DFT results

We ran r2SCAN meta-GGA on Ta5Mo in Cmmm and found that its calculated band gap is 0.00 eV.
When KNaTeBr6 in P312 (+0.5% [11-20] uniaxial strain) is calculated with HSE06 hybrid DFT, the calculated band gap is 3.29 eV.
When LiAlH2 in Cmcm is calculated with DFT-LDA (remark: doubtful: the gap is so narrow that the bands may be crossed or inverted), the calculated band gap is 0.04 eV.
When SnSiO4 in I-4 (under 5 GPa pressure) is calculated with LMBJ, the calculated band gap is 5.40 eV.
When AgInCl4 in I-4 (under 1.5 GPa pressure) is calculated with DD-r2SCANH, the calculated band gap is 5.36 eV.
We ran BEEF-vdW on Mg2GeSiAs4 in I-42m and found that its calculated band gap is 0.00 eV.
When In2Al5As6Bi in R3m is calculated with HISS, the calculated band gap is 0.00 eV.
When CsPbBiBr6 in P312 (using the CsPbBiCl6 cell parameters) is calculated with r2SCAN meta-GGA, the calculated band gap is 3.35 eV.
When Fe2Co3 in I4/mmm is calculated with DFT (PBEsol), the calculated band gap is 0.00 eV.
When BaSrPt2Ge6 in Amm2 is calculated with PBEsol+U, the calculated band gap is 0.00 eV.
We ran r2SCAN+D3(BJ)-ATM on ZnMg3S3Se in R3m (using the CdMg3S3Se cell parameters) and found that its calculated band gap is 2.58 eV.
When Rh3Al5 in Cmm2 is calculated with HSE06 hybrid DFT, the calculated band gap is 0.00 eV.
We ran HSE06 hybrid DFT on MgCdS2 in Pmmn and found that its calculated band gap is 2.22 eV.
When Ca4AsSeSCl in I-4m2 (+1% [100] uniaxial strain) is calculated with r2SCAN+D3(BJ)-ATM, the calculated band gap is 1.72 eV.
We ran WC on Zr2PdZn3In2 in P-4m2 (using the Zr2PdCu3In2 cell parameters) and found that its calculated band gap is 0.00 eV.
When Hf4Cr in I4/m is calculated with HSEsol, the calculated band gap is 0.00 eV.